Relaxed structures from a DFT study of an O vacancy near the interface of amorphous HfO2 on amorphous Al2O3

They can include metastable forms and reference structures, such as a clean host or a free molecule. Learned potentials proposed many of the starting structures, and made any amorphous part.

A periodic cell (Al104Hf80O315, charge -1, net moment 1 μB), relaxed in HSE06:
499
Lattice="11 11 0 -11 11 0 0 0 23.3476" pbc="T T T"
Al 3.317 7.173 0.021
Al 3.314 18.172 0.017
O 0.762 15.526 0.145
O 0.765 4.527 0.157
Hf 0.05 17.563 0.241
Hf 0.05 6.562 0.254
Hf 1.195 9.517 0.344
Hf 1.193 20.518 0.344
Hf -6.297 13.297 0.44
Hf 4.703 13.288 0.435
O -1.318 3.075 0.512
O 3.767 5.463 0.526
O -8.59 11.186 0.525
O 2.411 11.185 0.522
O -1.322 14.077 0.504
O 3.764 16.463 0.522
O -3.85 7.275 0.592
O 7.146 7.27 0.599
Hf -2.828 12.846 0.797
Hf 8.174 12.843 0.798
Hf -6.477 10 0.969
Hf 4.522 9.999 0.983
Hf -2.927 8.954 1.079
Hf 8.074 8.951 1.078
O -0.936 19.239 1.146
O 1.749 7.621 1.161
O -0.943 8.233 1.155
O 1.749 18.621 1.152
O -6.573 7.83 1.327
O 4.427 7.827 1.337
O -2.402 10.992 1.464
O 8.599 10.985 1.454
O -3.538 4.989 1.585
O -3.538 15.982 1.576
O 1.007 1.958 1.687
O 1.002 12.958 1.676
O -4.676 9.834 1.79
O 6.322 9.827 1.804
Hf -5.656 5.807 1.864
Hf 5.343 5.819 1.873
O -0.823 5.636 2.005
O -6.6 12.141 1.996
O 4.404 12.128 1.993
O 5.056 14.745 1.953
O -5.944 14.754 1.964
O -0.821 16.643 2
Hf 0.078 3.786 2.164
Hf 0.079 14.784 2.151
O 0.857 9.886 2.338
O 0.868 20.877 2.342
O -7.582 9.935 2.626
O 3.407 9.928 2.635
O -3.954 12.759 2.595
O 7.054 12.758 2.595
Hf -8.643 11.732 2.758
Hf 2.35 11.734 2.753
O 1.625 4.428 3.09
Hf 2.877 7.991 3.075
O 1.628 15.428 3.067
Hf 2.894 18.997 3.06
Hf -0.362 8.382 3.16
O -2.555 9.043 3.162
O 8.45 9.032 3.154
Hf -0.347 19.358 3.152
Hf -2.572 5.271 3.33
O 3.887 6.272 3.324
Hf -2.57 16.267 3.312
O 3.889 17.273 3.309
Hf -3.61 10.9 3.373
Hf 7.401 10.897 3.374
O -1.458 3.493 3.532
O -4.404 6.466 3.486
O -1.452 14.49 3.522
O -4.389 17.464 3.487
O 1.142 7.222 3.699
Hf -5.696 13.636 3.674
Hf 5.301 13.631 3.67
O 1.173 18.212 3.688
O -7.504 12.83 4.137
O 3.482 12.843 4.121
O -1.579 6.968 4.181
O -1.584 17.958 4.179
O -3.91 3.962 4.327
O -3.893 14.968 4.334
O 1.264 11.863 4.435
O -2.027 11.571 4.473
O 8.988 11.576 4.458
O -9.72 11.848 4.453
Hf 2.625 5.138 4.643
O -6.463 15.236 4.627
O 4.521 15.238 4.605
Hf 2.613 16.157 4.621
Hf -3.528 7.927 4.738
Hf 7.465 7.937 4.737
O -4.644 9.741 4.705
O 6.426 9.768 4.756
O -7.758 8.532 4.934
O 3.192 8.52 4.952
O -0.228 9.163 5.003
O -0.242 20.162 4.979
O -4.529 12.553 5.139
O 6.468 12.556 5.134
Hf -2.596 13.516 5.058
Hf 8.391 13.509 5.051
Hf -0.224 11.118 5.491
Hf 10.772 11.112 5.489
O 1.92 3.5 5.596
O 1.909 14.518 5.578
Hf -5.277 5.548 5.651
O -3.246 6.027 5.732
Hf -5.276 16.564 5.67
O 5.742 7.594 5.827
O -3.259 17.06 5.78
O -5.225 7.576 5.868
Hf -6.344 9.273 6.02
Hf 4.602 9.284 6.014
O 4.187 11.266 6.037
O 1.324 17.059 6.043
O -0.918 5.091 6.141
O 1.358 6.033 6.051
Hf -0.404 7.168 6.085
O -6.812 11.252 6.082
Hf -8.363 12.615 6.11
Hf 2.638 12.635 6.104
O -0.944 16.091 6.138
Hf -0.492 18.182 6.095
O -0.727 2.065 6.182
O -2.436 8.614 6.222
O 8.587 8.588 6.235
O -0.715 13.084 6.177
O 3.833 5.862 6.501
O 3.81 16.879 6.453
O -9.594 11.015 6.838
O 1.41 11.044 6.811
O -2.887 3.175 6.909
O -2.886 14.174 6.912
Hf 0.66 4.137 7.047
O -6.652 13.79 6.996
O 4.364 13.818 6.988
Hf 0.641 15.135 7.023
Hf -5.336 12.221 7.192
Hf 5.625 12.217 7.206
O 0.978 8.174 7.343
O 0.908 19.209 7.317
O -1.078 10.618 7.413
O 9.888 10.624 7.403
O -4.713 5.008 7.523
Hf -2.554 5.117 7.477
O -3.253 11.821 7.505
O 7.705 11.807 7.51
O -4.722 15.994 7.541
Hf -2.572 16.106 7.498
Hf -3.051 9.836 7.59
Hf 7.909 9.821 7.582
Hf 2.545 17.962 7.65
Hf 2.639 6.965 7.749
O -5.099 10.11 7.673
O 5.855 10.065 7.674
O 1.604 2.413 7.842
O -1.387 6.937 7.845
O -7.29 8.69 7.833
O 1.599 13.437 7.83
O -1.407 17.919 7.872
Hf -1.592 1.796 8.081
Hf -1.549 12.789 8.089
O -0.928 3.799 8.418
O 1.496 5.346 8.426
Hf 0.705 9.916 8.352
O -0.925 14.805 8.424
O 1.512 16.339 8.398
Hf 0.624 20.935 8.371
O 3.844 11.781 8.597
Hf -6.135 15.008 8.618
Hf 4.897 15.026 8.635
O -7.131 11.767 8.666
O -5.005 13.335 8.924
O 5.993 13.346 8.927
O 4.048 5.84 9.27
Hf 4.301 9.845 9.344
O 4.14 16.89 9.314
O -0.018 0.801 9.374
O -2.613 9.225 9.38
O 8.399 9.245 9.37
Hf -6.717 9.915 9.425
O 0.019 11.803 9.365
O -2.606 5.485 9.523
O -2.62 16.477 9.542
Hf -8.79 12.627 9.618
Hf 2.251 12.628 9.586
O 3.186 3.46 9.699
O -8.884 10.325 9.742
O 2.152 10.313 9.73
O 3.186 14.51 9.664
Hf -1.556 7.338 9.862
O -0.005 8.693 9.911
Hf -1.585 18.329 9.881
O 2.241 18.302 9.921
O -0.006 19.67 9.923
O -2.134 2.184 9.991
O 2.194 7.28 10.004
O -5.215 8.452 10.023
O -2.109 13.169 9.991
O 5.841 8.48 10.06
Hf 2.201 5.199 10.315
Hf 2.209 16.226 10.282
O -5.143 10.937 10.421
O 5.88 10.955 10.378
Hf -1.418 4.059 10.522
Hf -1.415 15.053 10.528
O 0.772 3.788 10.573
O 0.782 14.831 10.579
Hf 4.449 7.214 10.773
O -5.388 14.97 10.774
O 5.631 14.974 10.781
Hf -6.461 7.132 10.875
Hf -5.421 12.887 10.875
Hf 5.622 12.867 10.879
O -0.5 6.045 11.027
O -0.502 17.05 11.028
Hf -3.748 9.599 11.072
Hf 7.241 9.609 11.072
O -7.371 8.948 11.234
O 3.73 12.51 11.235
Hf -0.818 0.844 11.3
O 3.619 8.99 11.301
Hf -0.785 11.84 11.287
O -7.296 12.453 11.255
Hf 1.515 19.877 11.349
Hf 1.537 8.88 11.36
O -2.628 7.86 11.494
O -2.611 18.886 11.513
O 1.273 1.445 11.592
O 1.299 12.458 11.568
O -2.737 11.26 11.76
O 8.244 11.297 11.779
O -2.759 4.431 12.05
O 3.204 5.935 12.006
O -4.862 6.48 12.028
O 6.129 6.511 11.986
O -2.775 15.419 12.03
Al -4.505 15.788 12.02
O 3.206 16.948 12.012
O -0.849 2.696 12.117
Al -4.489 4.735 12.058
O -0.006 10.121 12.112
O -0.827 13.695 12.111
O -0.018 21.113 12.108
Al 0.853 3.168 12.236
Al 0.874 14.177 12.226
Al -8.272 12.203 12.738
Al 2.75 12.212 12.713
O -4.538 13.044 12.688
O 6.471 13.085 12.712
Al -0.258 6.267 12.777
O 1.105 7.442 12.844
Al -0.269 17.262 12.779
O 1.107 18.436 12.83
Al -3.516 7.313 12.971
O -4.166 9.077 13
O 6.83 9.098 13.004
Al -3.555 18.323 12.953
O 0.619 4.76 13.118
O 0.629 15.766 13.122
O -8.879 10.455 13.227
O 2.119 10.488 13.242
Al -2.881 12.316 13.314
Al 8.12 12.33 13.334
O 2.226 2.902 13.364
O 2.231 13.9 13.368
O -1.94 6.326 13.572
Al 2.742 6.604 13.617
O 4.256 11.643 13.636
O -1.95 17.314 13.564
Al 2.728 17.603 13.629
O -6.766 11.646 13.668
O -1.18 11.73 13.682
O 9.823 11.729 13.69
O -4.441 15.589 13.822
O -4.427 4.584 13.855
Al 0.335 10.675 13.878
Al -2.655 15.532 13.942
Al 0.331 21.663 13.874
Al -2.637 4.536 13.968
O -7.471 8.19 14.003
O 3.508 8.2 14.031
Al -5.373 12.535 14.191
Al 5.627 12.541 14.195
O -2.368 2.806 14.302
Al -7.431 10.015 14.269
Al 3.571 10.025 14.26
O -2.382 13.802 14.279
O 4.362 5.87 14.486
O -3.981 11.457 14.52
O 7.019 11.469 14.534
O 4.363 16.86 14.489
Al 1.511 4.081 14.68
O -4.256 7.296 14.741
O 6.735 7.301 14.735
Al -4.174 9.693 14.664
Al 6.826 9.7 14.666
Al 1.502 15.08 14.68
O 0.86 1.191 14.894
Al -0.782 2.106 14.917
O 0.844 12.201 14.911
Al -0.797 13.11 14.909
Al -6.115 7.525 15.02
Al 4.876 7.534 15.019
O 1.944 5.827 15.069
Al -5.619 15.613 15.11
Al 5.378 15.605 15.129
O 1.938 16.831 15.075
O -0.19 9.634 15.214
O -0.188 20.626 15.213
O -5.832 9.496 15.291
O 5.169 9.503 15.299
O -0.17 3.795 15.361
O -5.771 13.803 15.377
O 5.221 13.793 15.397
O -0.182 14.796 15.356
O -2.782 9.164 15.619
O 8.217 9.164 15.62
O -2.583 5.193 15.8
O -7.941 10.8 15.786
O 3.084 10.835 15.778
O -2.596 16.189 15.791
Al -2.797 7.285 15.88
Al -2.804 18.28 15.866
O 2.401 3.188 15.987
Al -8.812 12.339 16.038
Al 2.184 12.353 16.036
O 2.395 14.201 15.991
O -1.026 7.069 16.207
O -1.032 18.065 16.2
Al -1.684 10.406 16.342
Al 9.315 10.403 16.345
O -1.379 12.204 16.315
O 9.642 12.2 16.324
Al -0.761 5.174 16.437
Al -0.774 16.17 16.43
Al 0.045 8.447 16.5
Al 0.039 19.442 16.502
O -6.685 7.347 16.685
O 4.302 7.339 16.686
Al 2.266 6.253 16.801
Al 2.249 17.246 16.809
O -5.164 15.877 16.869
O 5.843 15.882 16.878
Al -6.658 10.309 16.998
Al 4.345 10.313 16.997
O 1.614 7.918 17.15
Al -5.501 13.41 17.148
Al 5.506 13.399 17.166
O 1.611 18.914 17.151
Al -3.374 4.662 17.332
O -5.71 11.737 17.318
Al -3.382 15.663 17.326
O 0.718 5.501 17.355
O 5.308 11.726 17.367
O 7.247 13.85 17.367
O -3.76 13.85 17.365
O 0.706 16.497 17.352
O -3.64 7.16 17.483
O -3.646 18.155 17.473
O -0.656 9.695 17.629
O -2.993 10.969 17.605
O 8.009 10.974 17.6
Al -2.503 12.647 17.558
Al 8.509 12.649 17.56
O -0.657 20.692 17.63
O -8.527 12.548 17.747
O 2.48 12.554 17.746
Al 2.53 3.386 17.777
Al -5.379 7.627 17.808
Al 5.614 7.621 17.802
Al 2.53 14.39 17.781
O -1.413 4.379 17.943
O 3.181 5.173 17.89
O -1.423 15.377 17.937
O 3.18 16.178 17.893
O -5.473 9.345 18.023
O 5.519 9.336 18.018
O -8.041 10.07 18.204
O 2.954 10.073 18.195
Al 4.889 4.985 18.439
O -6.602 14.17 18.405
O 4.401 14.175 18.409
Al 4.891 15.989 18.443
Al 2.113 8.659 18.681
Al -4.128 10.252 18.697
Al 6.855 10.265 18.682
Al 2.112 19.657 18.681
O 1.167 3.543 18.953
Al 0.155 5.046 19.032
O 1.163 14.546 18.951
Al 0.145 16.046 19.029
O -1.867 2.049 19.128
O -3.382 5.127 19.069
O -1.873 13.049 19.124
O -3.389 16.128 19.065
O -5.683 6.586 19.168
O 5.312 6.584 19.163
Al -0.307 10.379 19.229
Al -8.316 11.511 19.246
Al 2.687 11.512 19.242
Al -0.308 21.378 19.23
Al -2.988 6.972 19.266
Al -2.993 17.977 19.255
O -1.27 6.876 19.513
O -3.346 8.864 19.5
O 7.648 8.872 19.484
O -1.273 17.875 19.501
Al -2.18 3.838 19.581
O -10.143 11.633 19.56
O 0.859 11.634 19.554
Al -2.188 14.838 19.575
O 0.673 8.987 19.669
O 0.673 19.986 19.667
O 3.052 7.93 19.948
O 3.052 18.928 19.947
O 1.119 6.254 19.967
O 1.117 17.254 19.96
O -4.296 11.431 20.087
O 6.704 11.433 20.088
Al 1.004 2.308 20.203
Al 1.005 13.308 20.198
O -8.245 12.997 20.281
O 2.756 12.999 20.278
O -5.653 15.445 20.259
O 5.351 15.446 20.263
O -1.549 10.787 20.384
O 9.45 10.784 20.386
Al -7.025 14.223 20.383
Al 3.977 14.222 20.385
Al 0.003 18.554 20.45
O -0.734 4.22 20.549
Al 0.008 7.555 20.458
O -7.216 10.653 20.533
O 3.78 10.653 20.531
Al -2.736 12.283 20.521
Al 8.264 12.282 20.521
O -0.742 15.223 20.542
Al 2.694 6.321 20.784
O -3.173 14.04 20.842
O 7.828 14.04 20.843
Al 2.69 17.32 20.779
Al -5.273 6.099 20.974
Al 5.728 6.101 20.966
O -3.736 6.993 20.987
O -3.737 18 20.977
O 2.986 4.544 21.123
Al -7.018 8.899 21.139
Al 3.982 8.899 21.14
O 2.986 15.545 21.119
Al -3.749 8.728 21.208
Al 7.252 8.736 21.192
Al -5.716 11.319 21.248
Al 5.284 11.313 21.247
O -5.932 13.257 21.413
O 5.068 13.255 21.416
O -5.334 9.386 21.53
O 5.666 9.386 21.519
Al -4.615 14.501 21.631
Al 6.387 14.499 21.635
O -6.672 6.979 21.709
O 4.329 6.978 21.709
O 0.499 2.428 21.917
O 0.495 13.427 21.91
Al -1.457 10.642 22.13
Al 9.54 10.64 22.132
O 0.067 8.084 22.167
O 0.062 19.081 22.157
O -2.519 12.027 22.298
O 8.483 12.028 22.297
Al -0.614 3.88 22.36
O -4.591 5.108 22.394
O 1.949 6.362 22.431
O -2.612 9.327 22.428
O 8.384 9.325 22.424
Al -0.618 14.881 22.352
O -4.589 16.111 22.383
O 1.947 17.361 22.424
O -1.55 5.54 22.725
O -1.553 16.542 22.72
O -7.87 8.983 22.779
O 3.134 8.981 22.784
Al 2.516 4.584 22.899
O -10.928 10.955 22.883
O 0.075 10.956 22.881
Al 2.515 15.582 22.894
O -5.829 11.407 23.025
O 5.171 11.397 23.025
O -8.16 13.824 23.235
O 2.84 13.821 23.23
Al 1.363 1.585 23.295
Al -3.218 5.735 23.331
Al 1.361 12.582 23.287
O -4.376 13.739 23.289
O 6.625 13.733 23.29
Al -3.221 16.736 23.325

A periodic cell (Al104Hf80O315, charge -2), relaxed in HSE06:
499
Lattice="11 11 0 -11 11 0 0 0 23.3476" pbc="T T T"
Al 3.325 7.169 0.007
Al 3.317 18.176 0.018
O 0.766 15.527 0.135
O 0.767 4.529 0.161
Hf 0.056 17.564 0.229
Hf 0.049 6.566 0.272
Hf 1.209 9.534 0.336
Hf -6.297 13.303 0.45
Hf 4.704 13.287 0.439
Hf 1.185 20.514 0.358
O -1.315 3.072 0.515
O 3.769 5.457 0.519
O -8.594 11.179 0.537
O 2.413 11.203 0.486
O -1.321 14.076 0.498
O 3.769 16.467 0.518
O -3.861 7.271 0.596
O 7.175 7.275 0.574
Hf -2.829 12.846 0.799
Hf 8.173 12.846 0.799
Hf -6.484 10.007 0.973
Hf 4.539 9.992 0.959
O 1.759 7.635 1.133
Hf -2.937 8.952 1.085
Hf 8.09 8.951 1.073
O 1.754 18.613 1.147
O -0.91 19.253 1.135
O -0.966 8.211 1.173
O -6.574 7.837 1.328
O 4.442 7.811 1.322
O 8.608 10.988 1.441
O -2.404 10.992 1.459
O -3.537 4.987 1.593
O -3.536 15.972 1.555
O 1.007 1.952 1.695
O 1.008 12.966 1.664
O -4.681 9.842 1.787
O 6.334 9.818 1.789
Hf -5.649 5.81 1.868
Hf 5.336 5.819 1.885
O -0.831 5.616 2.007
O -6.605 12.141 1.995
O 4.405 12.118 1.986
O 5.057 14.744 1.951
O -5.949 14.758 1.978
O -0.812 16.658 1.99
Hf 0.085 14.789 2.143
Hf 0.075 3.782 2.175
O 0.824 9.922 2.312
O 0.879 20.852 2.359
O -7.574 9.94 2.639
O 3.373 9.919 2.562
O -3.965 12.76 2.584
O 7.05 12.753 2.588
Hf 2.344 11.736 2.741
Hf -8.635 11.736 2.771
Hf 2.873 7.98 3.041
O 1.633 4.423 3.085
O 8.465 9.02 3.143
O 1.636 15.426 3.055
Hf 2.895 19.002 3.062
Hf -0.384 8.431 3.177
O -2.567 9.059 3.17
Hf -0.345 19.323 3.155
Hf -2.567 5.277 3.346
O 3.886 6.265 3.327
Hf -2.575 16.262 3.289
O 3.892 17.278 3.308
Hf -3.622 10.908 3.382
Hf 7.415 10.891 3.365
O -1.458 3.492 3.544
O -4.404 6.47 3.479
O -1.435 14.49 3.511
O -4.365 17.477 3.456
O 1.118 7.265 3.642
Hf 5.301 13.632 3.675
Hf -5.687 13.65 3.692
O 1.186 18.184 3.685
O -7.499 12.845 4.14
O 3.477 12.845 4.109
O -1.575 6.981 4.184
O -1.592 17.939 4.19
O -3.913 3.961 4.329
O -3.864 14.964 4.313
O 8.995 11.571 4.444
O 1.26 11.865 4.424
O -2.026 11.581 4.469
O -9.712 11.838 4.464
Hf 2.625 5.112 4.65
O 4.513 15.24 4.598
Hf 2.603 16.169 4.617
Hf -3.529 7.93 4.744
Hf 7.455 7.935 4.734
O -4.669 9.742 4.69
O 6.45 9.776 4.741
O -6.434 15.248 4.665
O -7.771 8.531 4.939
O 3.171 8.594 4.874
O -0.219 9.169 5.04
O -0.24 20.143 4.973
O -4.519 12.552 5.134
O 6.469 12.562 5.138
Hf -2.586 13.528 5.06
Hf 8.39 13.504 5.061
Hf -0.223 11.132 5.497
Hf 10.77 11.1 5.489
O 1.937 3.482 5.612
Hf -5.283 5.546 5.647
O 1.901 14.525 5.571
O -3.253 6.027 5.72
O 5.711 7.617 5.787
Hf -5.319 16.591 5.751
O -3.299 17.083 5.828
O 1.296 5.963 5.917
O -5.235 7.574 5.862
Hf -6.349 9.272 6.018
Hf 4.562 9.3 5.985
O 4.188 11.284 6.022
O 1.305 17.057 6.045
Hf -0.328 7.156 6.095
O -6.808 11.252 6.073
Hf -8.366 12.61 6.128
Hf 2.64 12.646 6.105
O -0.967 16.09 6.145
Hf -0.514 18.18 6.108
O -0.747 2.037 6.172
O -0.934 5.09 6.174
O -2.472 8.648 6.221
O 8.584 8.588 6.232
O -0.713 13.099 6.183
O 3.797 16.882 6.444
O 3.834 5.904 6.586
O -9.597 11.005 6.846
O 1.405 11.059 6.81
O -2.885 3.182 6.916
O -2.897 14.179 6.914
O -6.652 13.786 7.007
O 4.363 13.824 6.982
Hf 0.63 15.134 7.018
Hf 0.694 4.184 7.066
Hf -5.341 12.22 7.198
Hf 5.623 12.214 7.21
O 0.897 19.202 7.322
O 1.045 8.147 7.389
O -1.083 10.628 7.417
O 9.888 10.613 7.401
O -4.721 5.013 7.518
Hf -2.549 5.131 7.475
O -3.259 11.829 7.514
O 7.708 11.809 7.511
Hf -2.586 16.107 7.515
Hf -3.056 9.846 7.606
Hf 7.906 9.822 7.582
O -4.73 15.995 7.597
Hf 2.536 17.959 7.648
O -5.106 10.108 7.673
O 5.854 10.062 7.657
O 1.595 2.412 7.847
O -1.381 6.964 7.841
O -7.296 8.684 7.834
O 1.598 13.446 7.827
O -1.419 17.918 7.884
Hf 2.857 7.144 7.975
Hf -1.586 1.808 8.077
Hf -1.551 12.791 8.098
Hf 0.701 9.898 8.338
O -0.918 3.802 8.422
O 1.533 5.396 8.404
O -0.93 14.805 8.431
O 1.505 16.335 8.398
Hf 0.614 20.928 8.374
O -7.146 11.749 8.65
O 3.837 11.779 8.574
Hf 4.894 15.026 8.631
Hf -6.152 14.995 8.651
O -5.02 13.317 8.939
O 5.99 13.35 8.923
O 4.051 5.801 9.349
Hf 4.318 9.803 9.315
O 4.135 16.888 9.31
O -0.022 0.794 9.375
O -2.614 9.23 9.393
O 8.396 9.24 9.369
Hf -6.722 9.908 9.425
O 0.014 11.812 9.366
O -2.602 5.491 9.52
Hf -8.798 12.61 9.615
Hf 2.257 12.608 9.57
O -2.622 16.476 9.56
O 3.175 3.422 9.716
O -8.89 10.313 9.747
O 2.146 10.3 9.703
O 3.183 14.505 9.662
Hf -1.549 7.347 9.859
O -0.017 8.714 9.92
Hf -1.592 18.329 9.894
O 2.237 18.297 9.924
O -0.009 19.664 9.93
O -2.131 2.189 9.992
O -5.218 8.444 10.024
O -2.118 13.17 9.997
O 2.148 7.272 10.107
O 5.854 8.5 10.12
Hf 2.191 5.195 10.301
Hf 2.206 16.218 10.278
O -5.143 10.926 10.416
O 5.91 10.97 10.361
Hf -1.42 4.067 10.52
Hf -1.417 15.052 10.537
O 0.754 3.794 10.576
O 0.774 14.835 10.586
Hf 4.405 7.261 10.788
O -5.386 14.944 10.792
O 5.631 14.976 10.779
Hf -6.465 7.125 10.874
Hf -5.422 12.873 10.89
Hf 5.623 12.862 10.874
O -0.517 6.051 11.04
O -0.506 17.048 11.037
Hf -3.75 9.595 11.077
Hf 7.249 9.617 11.08
O -7.374 8.94 11.239
O 3.732 12.502 11.227
Hf -0.821 0.852 11.3
O 3.605 9.046 11.324
Hf -0.785 11.836 11.282
O -7.296 12.416 11.255
Hf 1.511 19.874 11.35
Hf 1.535 8.897 11.375
O -2.636 7.856 11.495
O -2.588 18.903 11.534
O 1.27 1.45 11.592
O 1.302 12.452 11.561
O -2.739 11.257 11.767
O 8.249 11.315 11.791
O 3.18 5.913 12.023
O -4.87 6.476 12.034
O 6.15 6.508 11.992
O -2.776 15.408 12.04
Al -4.508 15.793 12.022
O 3.202 16.943 12.014
O -0.854 2.697 12.126
O -2.763 4.434 12.056
Al -4.493 4.731 12.061
O -0.019 10.129 12.127
O -0.826 13.684 12.119
O -0.019 21.117 12.11
Al 0.848 3.175 12.238
Al 0.875 14.169 12.224
Al -8.277 12.202 12.737
Al 2.751 12.205 12.704
O -4.537 13.028 12.702
O 6.467 13.092 12.715
Al -0.261 6.274 12.784
Al -0.272 17.257 12.785
O 1.104 18.433 12.837
O 1.091 7.456 12.872
Al -3.521 7.31 12.971
O -4.171 9.074 13.007
O 6.834 9.103 13.015
Al -3.557 18.326 12.952
O 0.6 4.759 13.132
O 0.627 15.759 13.126
O -8.881 10.455 13.231
O 2.111 10.491 13.252
Al -2.882 12.308 13.324
Al 8.12 12.338 13.339
O 2.221 2.903 13.364
O 2.232 13.893 13.367
O -1.95 6.333 13.584
Al 2.73 6.602 13.615
O 4.256 11.64 13.632
O -1.949 17.307 13.573
Al 2.721 17.602 13.627
O -6.771 11.648 13.677
O -1.191 11.723 13.706
O 9.819 11.728 13.705
O -4.446 15.575 13.827
O -4.429 4.584 13.861
Al 0.328 10.678 13.887
Al -2.661 15.527 13.943
Al 0.328 21.664 13.874
Al -2.639 4.538 13.967
O -7.476 8.188 14.008
O 3.508 8.197 14.036
Al -5.373 12.527 14.202
Al 5.624 12.542 14.192
O -2.368 2.81 14.311
Al -7.436 10.014 14.271
Al 3.57 10.023 14.256
O -2.385 13.799 14.29
O 4.359 5.863 14.5
O -3.983 11.449 14.536
O 7.016 11.475 14.541
O 4.358 16.856 14.492
Al 1.508 4.082 14.68
O -4.263 7.296 14.747
O 6.733 7.299 14.741
Al -4.175 9.684 14.671
Al 6.825 9.705 14.671
Al 1.499 15.076 14.678
O 0.862 1.19 14.895
Al -0.781 2.107 14.921
O 0.841 12.203 14.917
Al -0.8 13.108 14.917
Al -6.12 7.521 15.021
Al 4.875 7.526 15.018
O 1.941 5.825 15.074
Al -5.622 15.605 15.113
Al 5.375 15.603 15.131
O 1.935 16.829 15.075
O -0.191 9.636 15.226
O -0.188 20.626 15.215
O -5.836 9.494 15.297
O 5.169 9.504 15.305
O -0.168 3.79 15.376
O -5.773 13.794 15.389
O 5.218 13.791 15.401
O -0.182 14.794 15.36
O -2.781 9.157 15.624
O 8.217 9.166 15.624
O -2.583 5.193 15.806
O -7.942 10.799 15.79
O 3.087 10.838 15.776
O -2.597 16.187 15.795
Al -2.796 7.278 15.876
Al -2.806 18.279 15.864
O 2.403 3.188 15.987
Al -8.81 12.34 16.037
Al 2.186 12.353 16.033
O 2.396 14.201 15.989
O -1.025 7.065 16.212
O -1.034 18.064 16.201
Al -1.682 10.404 16.344
Al 9.317 10.406 16.343
O -1.372 12.203 16.328
O 9.649 12.203 16.332
Al -0.758 5.173 16.442
Al -0.777 16.168 16.429
Al 0.043 8.445 16.506
Al 0.036 19.441 16.502
O -6.691 7.343 16.687
O 4.298 7.34 16.688
Al 2.27 6.254 16.801
Al 2.248 17.245 16.807
O -5.163 15.874 16.872
O 5.841 15.882 16.88
Al -6.659 10.303 16.999
Al 4.347 10.309 16.993
O 1.609 18.913 17.15
O 1.612 7.916 17.153
Al -5.501 13.401 17.156
Al 5.506 13.397 17.168
Al -3.377 4.666 17.335
O -5.709 11.728 17.337
Al -3.383 15.658 17.327
O 0.722 5.5 17.359
O 5.308 11.724 17.374
O -3.761 13.846 17.374
O 7.247 13.852 17.37
O 0.704 16.497 17.351
O -3.641 7.157 17.482
O -3.646 18.157 17.472
O -0.661 9.69 17.637
O -2.997 10.968 17.603
O 8.009 10.979 17.598
Al -2.501 12.644 17.564
Al 8.511 12.653 17.561
O -0.659 20.692 17.63
O -8.527 12.547 17.747
O 2.481 12.555 17.743
Al 2.529 3.386 17.776
Al -5.38 7.622 17.806
Al 5.615 7.62 17.799
Al 2.529 14.39 17.778
O 3.181 5.172 17.893
O -1.422 15.371 17.936
O 3.178 16.177 17.892
O -1.408 4.384 17.95
O -5.478 9.338 18.022
O 5.52 9.335 18.022
O -8.043 10.069 18.203
O 2.953 10.071 18.192
Al 4.89 4.983 18.439
O -6.605 14.166 18.405
O 4.401 14.174 18.409
Al 4.888 15.988 18.444
Al 2.111 8.658 18.681
Al -4.138 10.257 18.693
Al 6.857 10.266 18.68
Al 2.111 19.656 18.679
O 1.162 14.545 18.947
O 1.168 3.54 18.955
Al 0.159 5.043 19.033
Al 0.143 16.046 19.027
O -1.863 2.054 19.128
O -3.381 5.131 19.072
O -1.868 13.045 19.128
O -3.387 16.128 19.064
O -5.687 6.585 19.167
O 5.315 6.582 19.159
Al -0.308 10.375 19.235
Al -8.316 11.51 19.245
Al 2.689 11.511 19.238
Al -2.989 17.978 19.248
Al -0.308 21.38 19.228
Al -2.989 6.978 19.267
O -1.273 6.886 19.52
O -3.353 8.87 19.498
O 7.658 8.876 19.48
O -1.268 17.87 19.49
Al -2.177 3.843 19.584
O -10.142 11.633 19.56
O 0.859 11.632 19.55
Al -2.188 14.835 19.573
O 0.676 8.986 19.677
O 0.672 19.986 19.662
O 3.056 7.928 19.944
O 3.052 18.931 19.946
O 1.119 6.256 19.965
O 1.12 17.253 19.955
O -4.299 11.432 20.087
O 6.709 11.435 20.083
Al 1.006 2.307 20.207
Al 1.004 13.305 20.191
O -8.245 12.995 20.281
O 2.755 12.998 20.276
O -5.654 15.444 20.251
O 5.351 15.447 20.263
O -1.552 10.784 20.388
O 9.454 10.791 20.385
Al -7.025 14.221 20.38
Al 3.977 14.222 20.383
Al 0.004 18.552 20.442
Al 0.008 7.555 20.468
O -7.217 10.653 20.531
O 3.789 10.654 20.522
Al -2.737 12.28 20.522
Al 8.267 12.286 20.52
O -0.742 15.223 20.538
O -0.731 4.222 20.553
Al 2.695 6.318 20.78
O -3.174 14.038 20.838
O 7.827 14.043 20.839
Al 2.694 17.323 20.775
Al -5.271 6.1 20.974
Al 5.734 6.099 20.957
O -3.74 6.999 20.983
O -3.732 18.001 20.968
O 2.985 4.54 21.12
Al -7.02 8.902 21.142
Al 3.991 8.899 21.13
O 2.988 15.547 21.113
Al -3.753 8.732 21.206
Al 7.261 8.737 21.189
Al -5.72 11.322 21.25
Al 5.289 11.319 21.241
O -5.931 13.256 21.407
O 5.071 13.255 21.408
O -5.337 9.391 21.532
O 5.674 9.386 21.513
Al -4.616 14.497 21.628
Al 6.387 14.501 21.634
O -6.67 6.982 21.707
O 4.334 6.973 21.699
O 0.501 2.428 21.921
O 0.495 13.429 21.901
Al -1.465 10.638 22.135
Al 9.543 10.649 22.132
O 0.059 19.075 22.146
O 0.062 8.083 22.175
O -2.526 12.025 22.298
O 8.486 12.036 22.294
Al -0.617 14.882 22.348
Al -0.61 3.885 22.368
O -4.584 5.11 22.391
O 1.951 6.359 22.424
O -2.619 9.324 22.432
O 8.393 9.33 22.416
O -4.582 16.11 22.368
O 1.952 17.363 22.419
O -1.549 5.542 22.73
O -1.548 16.538 22.71
O -7.875 8.985 22.779
O 3.153 8.984 22.773
Al 2.514 4.582 22.897
O -10.925 10.956 22.886
O 0.07 10.953 22.87
Al 2.522 15.588 22.891
O -5.839 11.414 23.024
O 5.186 11.401 23.016
O -8.16 13.82 23.237
O 2.847 13.83 23.222
Al 1.361 1.58 23.303
Al -3.216 5.732 23.342
Al 1.368 12.595 23.275
O -4.379 13.74 23.286
O 6.625 13.736 23.286
Al -3.217 16.733 23.311
